Simulation summary

We ran rev-vdW-DF2 on the band of the O-H stretch of hydrogen-bonded OH bonded to Si (one mode per cell) at the reacting site after the step O-SiMe3* + WF6 → O-WF5* + SiMe3F (earlier: SiMe3(NMe2) binds at O-H and loses NMe2 as HNMe2) on α-cristobalite SiO2(101) slab bearing 4.9 single silanols (≡Si-OH) per square nanometer of surface (slab model with a cell area of 1.6 nm²) (remark: such values missed their lab check in r2SCAN+rVV10; the product may have lower forms) and found that its harmonic vibrational frequency is 3653 cm-1.
When substitutional gold on an titanium site in a-Ti47N33O20 (site-averaged) is calculated with r²SCAN (remark: not checked against measurements; a learned potential made the glass), the substitutional formation energy referenced to bulk Au and bulk Ti is 4.76 eV.
We ran PBEsol on r2SCAN geometries on Rh impurity in Nb (space group Im-3m) (remark: the same calculation in r2SCAN missed its lab check) and found that its equilibrium E_a for interstitial diffusion, from the ground-state site is 3.73 eV.
We ran LAK on r2SCAN geometries on an O atom (neighbours Ga at 1.81 Å (which has 4 O), Ga at 1.87 Å (4 O), Zn at 1.92 Å (4 O); 2.65 Å from the defect) at an O vacancy (charge 0; the missing O was bonded to 1 In, 2 Ga and 1 Zn; nearest metals In at 1.6 Å, Ga at 1.7 Å, Ga at 2.3 Å, Zn at 2.8 Å and Ga at 3.4 Å) in amorphous In-Ga-Zn oxide (In:Ga:Zn = 2:3:1) (remark: such values missed their lab check; a learned potential made the glass) and found that its electric quadrupole coupling constant C_Q of the O-17 nucleus is 4.91 MHz and its asymmetry η_Q of the quadrupole coupling tensor is 0.77.
When a pair made of a F-for-C substitution and a Mg-for-Si substitution in 4H-SiC (4H polytype, charge +1, on the Si site with 4 C at 1.88 to 1.89 Å and the C site with 4 Si at 1.88 to 1.90 Å, atom: Mg with 3 C at 2.05 to 2.07 Å and 1 F at 2.06 Å, part of the defect) is calculated with r2SCAN ΔSCF (remark: such values missed their lab check, which had only other elements; the frozen core may make Mg's shifts 10 to 20% too large), the Mg 2p XPS chemical shift vs. Mg on the Si site (q = -2) is 2.18 eV, the initial-state term of ΔE_B(Mg 2p) (reference: Mg on the Si site, defect charge -2) is 2.01 eV and the final-state screening term in ΔE_B(Mg 2p) relative to Mg_Si(q = -2) is 0.17 eV.
We ran r²SCAN on missing oxygen atom in the amorphous SnO2 network (no. of sampled sites that can trap electrons: 24, Fermi level position: CBM) (remark: a learned potential made the glass; not checked against measurements) and found that its proportion of sites with a stable charge of +2 is 96 % and its proportion of sites with a stable charge of 0 is 4 %.
When an O atom (bonded to 4 Zn; 2.71 Å from the defect) at an O vacancy holding two H (charge +2; as one H on metal and a hydroxyl; the missing O was bonded to 3 In and 1 Zn; nearest metals In at 2.2 Å, In at 2.4 Å, Zn at 2.5 Å, In at 3.1 Å and In at 3.2 Å) in amorphous mixed oxide of indium, gallium and zinc in the atomic proportions 1:3:6 is calculated with r²SCAN (remark: such values missed their lab check; a learned potential made the glass), the electric quadrupole coupling constant C_Q of the O-17 nucleus is 2.42 MHz and the asymmetry η_Q of the quadrupole coupling tensor is 0.58.
We ran r2SCAN+rVV10 with PBEsol's Born charges and ε∞ on perovskite SrZrO3 with 2 substitutional Bi_Sr and 1 V_Sr in 8 formula units (most favorable arrangement found, cell and ions relaxed, space group Pm, pseudo-cubic axes with a ≤ b ≤ c, monodomain fixed-strain response at 0 K) (remark: not checked against measurements; the cell is polar, so this may be a frozen ferroelectric's response) and found that its a-axis relative permittivity between −1 and +1 MV/cm is 46.7, its induced polarization along the a axis at E = 1 MV/cm is 4.04 μC/cm2 and its energy-storage density W at E = 1 MV/cm (E ∥ a) is 2.01 J/cm³.
When the reaction Ir(Me-amd)(CO)2* → Ir(CO)2* + Me-amd* on Ir(111) precovered with 7.4 Si per nm² (1.61 nm² cell, Me-amd: N,N'-dimethylacetamidinate) is calculated with optB88-vdW//rev-vdW-DF2 (remark: the same calculation in rev-vdW-DF2 missed its lab check on clean surfaces' barriers; the barrier may be far too high, as the path may not begin at the reactant's lowest pose; the path may rise further; only an estimate, as no saddle converged), the transition-state energy referenced to the vapor-phase reactant is -1.69 eV.
When Al substituting for Ru at the Σ7 (321)[-111] symmetric tilt grain boundary in CsCl-type RuAl (substituting on the most compressed Ru site, one antisite atom per 1.00 nm²) is calculated with r²SCAN (remark: not checked against measurements), the segregation energy relative to a substitutional site in bulk RuAl (negative = favorable segregation) is -0.47 eV.
When the band of the W-F stretch of F bonded to W (one mode per cell) at the reacting site after the step WF6 → WF5* + F* on pristine Ru(0001) (slab model with a cell area of 1.0 nm²) is calculated with PBEsol (remark: the product may have lower forms), the average bond length for the stretching mode is 1.849 Å.
We ran PBEsol on HSE06 geometries on Ga on Al's site next to La on Al's site in alpha-Al2O3 (space group R-3c) (charge +1, spin 1/2, about C1 symmetry, nucleus: O with 3 Al at 1.87 to 2.00 Å and 1 O at 2.13 Å, with the most spin) and found that its isotropic part of the ¹⁷O hyperfine tensor is -29.8 MHz, its anisotropic ¹⁷O hyperfine coupling constant b (A∥ = a + 2b) is -68.9 MHz, its ¹⁷O C_Q is -5.87 MHz and its net spin within the atom's Voronoi cell is 0.430 electrons.
We ran r²SCAN on diffusion of the pair of substitutional Ta and a vacancy on Si sites along the coincidence interface of tetragonal MoSi2(110) with Ti-terminated TiN(111) (periodic interface cell with 4:9 surface cells, 0.1° between the lattices, TiN strain 0.9% × 0.6%) (remark: this method missed its lab check; an idealized interface; may be too low, as the bulk's cell is small) and found that its migration barrier in the easiest direction minus the bulk's, plus the segregation energy is -0.50 eV.
We ran LAK on r2SCAN geometries on an In atom (bonded to 5 O; 3.58 Å from the defect) at an O vacancy holding one H (charge -1; as H on metal; the missing O was bonded to 1 In and 3 Zn; nearest metals Zn at 1.9 Å, Zn at 2.1 Å, In at 2.3 Å, Zn at 2.4 Å and Zn at 2.8 Å) in amorphous InZnO_x (In/Zn = 1/2) (remark: such values missed their lab check, which had only other elements; a learned potential made the glass; it may ionize in a larger cell; metals trap two of the electrons, and in HSE06 such forms are almost never as stable as charge +1; the sign means little, as η is near 1) and found that its ¹¹⁵In quadrupole coupling C_Q (eQV_zz/h) is -164 MHz.
We ran r²SCAN on the recoil ejection of HfS from the surface of initially clean monoclinic HfO2(-111) with 6.9 S per nm² substituted for O (HfS kicked as a unit along the outward surface normal, shared ligands included, bound by 4 Hf-S and 1 S-Hf bonds, Hf 1.21 Å below the topmost atom, 1.31 nm² supercell, T = 0 K) (remark: not checked against measurements) and found that its frozen-geometry removal energy E_rem of neutral HfS is 12.96 eV.
We ran transition-state theory with Eckart tunneling on PW6B95-D3(BJ)//ωB97X-D3(BJ) on the gas-phase protolysis Ni(CH2CHCH2)Cp + HN(CH3)2 → Ni(N(CH3)2)Cp + CH3CHCH2 (remark: the same calculation in ωB97M-V missed its lab check on rates; needs a change of spin, so may be far slower) and found that its base-10 logarithm of the bimolecular rate constant in cm³ molecule⁻¹ s⁻¹ for the triplet path at 100 °C in the high-pressure limit is -25.7, its base-10 logarithm of the bimolecular rate constant in cm³ molecule⁻¹ s⁻¹ for the triplet path at 200 °C in the high-pressure limit is -23.2, its base-10 logarithm of the bimolecular rate constant in cm³ molecule⁻¹ s⁻¹ for the triplet path at 300 °C in the high-pressure limit is -21.5 and its base-10 logarithm of the bimolecular rate constant in cm³ molecule⁻¹ s⁻¹ for the triplet path at 400 °C in the high-pressure limit is -20.3.
We ran RPBE ΔSCF on r2SCAN+rVV10 geometries on a B atom (bonded to 3 Cl, and to N of the surface) of intact adsorbed BCl3 on clean, distorted cubic TaN(100) surface (adsorption density 0.65 nm⁻²) (remark: its lab check passed, but had no case like this; the thin slab distorts; the surface is metastable, as it has a lower form; the slab is probably too thin, so it may be 0.4 eV off; a bond of the surface opens) and found that its B 1s binding energy (referenced to the Fermi level, calibrated to one measured line) is 193.12 eV.
When Ge randomly substituted for Cu in Cu (space group Fm-3m) (concentration of 12.0 per 100 host sites) is calculated with r2SCAN on PBEsol geometries, the DOS at E_F is 0.28 states/(eV atom).
When the product complex of the gas-phase protolysis TaH2Cp2Cl + HCl → TaHCp2Cl2 + H2 (singlet state) is calculated with PBE0-D3(BJ)//ωB97X-D3(BJ) (remark: not checked against measurements), the ΔH(298 K) relative to separated reactants is -74.5 kJ/mol.
We ran r2SCAN+rVV10 on a bilayer of GaSe-type Ga2SSe (S-Ga-Ga-Se from the bottom) on H-MoTe2 in AbA BaaB stacking (sites lettered from the bottom, anions in capitals, strained to a common lattice) (remark: not checked against measurements) and found that its theoretical bandgap energy is 1.04 eV.
When the reaction Ni(CH2CHCH)* → Ni* + CH2CHCH* on Ni/Si-terminated NiSi(010) (axes b < a < c) is calculated with r2SCAN+rVV10//rev-vdW-DF2 (remark: this method puts whole depositions too far uphill), the ΔE of reaction with adsorbates at infinite separation is -0.20 eV.
When a single Al adatom on monolayer h-BN under 3% of biaxial tension is calculated with PBEsol (remark: the same calculation in r2SCAN+rVV10 missed its lab check on metal adatoms), the energy of adsorption from the free atom (negative for stable adsorption) is -0.474 eV.
We ran RPBE ΔSCF on r2SCAN+rVV10 geometries on a Ti atom (bonded to 4 F, and to Mo of the surface) of intact adsorbed TiF4 on bare Mo(110) surface (adsorption density 0.89 nm⁻²) (remark: not checked against measurements; less sure for a transition metal in a compound) and found that its E_B(Ti 2p3/2) + Φ(adsorbate-free surface) − E_B(Ti 2p3/2 of Ti bonded to 4 F in gas-phase TiF4) is -7.08 eV.
We ran harmonic transition-state theory on rev-vdW-DF2 on the reaction Rh(Me-amd)(CO)2* → Rh(Me-amd)(CO)* + CO* on Rh(111) precovered with 10.2 O per nm² (1.57 nm² cell, Me-amd: N,N'-dimethylacetamidinate) (remark: this method missed its lab check on clean surfaces' barriers; may be too fast, as any rise to the separated fragments isn't counted) and found that its lg(k_fwd/s⁻¹) at 200 °C is 11.0, its lg(k_fwd/s⁻¹) at 300 °C is 11.5, its lg(k_fwd/s⁻¹) at 400 °C is 11.9 and its common logarithm of the reaction probability per surface collision from the gas phase at 300 °C, layer blocking not included is 0.0.
When a Si atom (bonded to 1 F at 1.58 Å, 2 O at 1.64 to 1.65 Å and 1 N at 1.75 Å; bonded to the added F; 2.4 Å into the amorphous Si4O5N2 from the interface) at an O vacancy with added F (charge 0; spin moment 1 μB; 2.1 Å into the amorphous Si4O5N2 from the interface) in a stack of Si4O5N2-covered Si(001) is calculated with HSE06 ΔSCF (remark: atoms' shifts narrowly missed their lab check; one small model of the interface; the mean of any spin-split line; the frozen core made Si's shifts 12% too large in test molecules; includes this model's interface dipole), the silicon 2p core-electron binding energy relative to its average inside the Si with the defect absent is 4.38 eV.
We ran r²SCAN on diffusion of the Ta_Ge-V_Ge complex in rutile GeO2 (space group P42/mnm) (path: the lowest for long-range travel along one line, charge -3) (remark: not checked against measurements) and found that its lowest eigenvalue of the saddle-point elastic dipole tensor relative to the orientation-averaged ground state (positive for lattice expansion) is 2.7 eV, its second-largest eigenvalue of the migration dipole tensor P_sad − ⟨P_gs⟩, ground state averaged over its orientations, positive sign for dilation is 15.1 eV and its highest principal value of the activation elastic dipole tensor (saddle point minus orientation-averaged ground state, positive for expansion) is 17.0 eV.
When the OH⁻-induced splitting of the Si–N bond of the water-solvated silicon nitride cluster Si(NH2)2F-NHSiH3 (6 added explicit waters, c(etchant) = 1 mol/L, along the associative path) is calculated with ωB97M-V/SMD//B3LYP-D4 (remark: this method missed its lab check; the change with temperature is unreliable; ωB97M-V's Si-N barriers are far below those from measured etch rates), the overall free-energy barrier ΔG‡ (80 °C, largest climb from the reactants or any earlier minimum) is 55.5 kJ/mol and the log10 of the Eyring rate constant per bond (s⁻¹) at 80 °C and 1 M etchant is 4.7.
We ran HSE06 on a Bi-for-Si substitution in β-Si3N4 (charge -2, spin 1/2, about Cs symmetry, nucleus: Si with 4 N at 1.67 to 1.78 Å, 3.46 Å from the atom with the most spin, mean of 2 alike) and found that its net spin within the atom's Voronoi cell is 0.006 electrons, its PAW-sphere p spin population of the atom is 0.002 electrons and its d-projected spin magnetization within the atom's PAW sphere is 0.001 electrons.
When an O atom (bonded to 2 Ga and 1 Zn; 2.89 Å from the defect) at an O vacancy (charge +2; the missing O was bonded to 3 Ga; nearest metals Ga at 2.0 Å, Ga at 2.1 Å, Ga at 2.7 Å, Ga at 2.9 Å and Ga at 3.3 Å) in amorphous GaZnO_x (Ga/Zn = 5/1) is calculated with r²SCAN (remark: not checked against measurements; a learned potential made the glass; includes a lasting rearrangement of the glass; without the cell's charged background, about 0.2 eV higher per unit of positive charge; with the core hole its sign may differ), the initial-state O 1s core-level binding energy shift relative to the O average in the defect-free film is 0.36 eV and the defect-induced initial-state shift in the O 1s binding energy of the same atom is 0.45 eV.
We ran r2SCAN+rVV10 on Al- and Nb-codoped o-HfO2 (Pca2₁), Al at 6.25% and Nb at 6.25% of the cation sublattice ((001) film, -2% biaxial strain, Hf28Al2Nb2O64 SQS cell, homogeneous polarization switching via the tetragonal phase) (remark: not checked against measurements; the tetragonal structure is distorted) and found that its polarization switching barrier is 79.5 meV per formula unit, its reaction energy of polarization switching, E_final − E_initial, without dopant rearrangement is 2.8 meV per formula unit and its spontaneous polarisation along c, taken as half the switched charge is 57.2 μC/cm2.
We ran rev-vdW-DF2 on the band of the Si-Ge stretch of GeH3 bonded to Si (mixed with the motion of the slab's own bonds; 2 modes per cell) at the reacting site after the step Ge2H6(g) → GeH3* + GeH3* (at the two atoms of one dimer (bare Si and bare Si)) on 2×1 Si0.5Ge0.5(001) with an adlayer of hydrogen everywhere but the reacting site (slab model with a cell area of 2.5 nm²) (remark: the product may have lower forms) and found that its intensity-weighted average harmonic wavenumber is 398 cm-1.
When an O vacancy near the interface of amorphous Al2O3 on monolayer WSe2 (5.5 Å deep in the a-Al2O3 layer measured from interface 2, bonded to 3 Al) is calculated with TASK (remark: one site in one model; a metastable level in HSE06; the same calculation in HSE06 missed its lab check), the trap energy above the valence band of 1L WSe2, +1/0 transition is 1.11 eV.